DFT results

formula; space group; theory; result
Bi2MgMnO6; R3; r²SCAN+U; "average phonon frequency of the Bi atoms 97 cm-1; average phonon frequency of the Mg atoms 334 cm-1; average phonon frequency of the Mn atoms 341 cm-1; average phonon frequency of the O atoms 402 cm-1"
Nd2SnS5; Pbam; DFT-r2SCAN; "average phonon frequency of the Nd atoms 109 cm-1; average phonon frequency of the Sn atoms 132 cm-1; average phonon frequency of the S atoms 231 cm-1"